Calculations on Y5Pt4 [C2/m] with MACE-MPA-0 (machine-learned potential) (remark: without LO-TO splitting) yield a highest zone-center phonon frequency of 156 cm⁻¹.
With PET-OMat-S (machine-learned potential), we obtain for In2AgSb [Amm2] (remark: without LO-TO splitting) a highest zone-center phonon frequency of 132 cm⁻¹.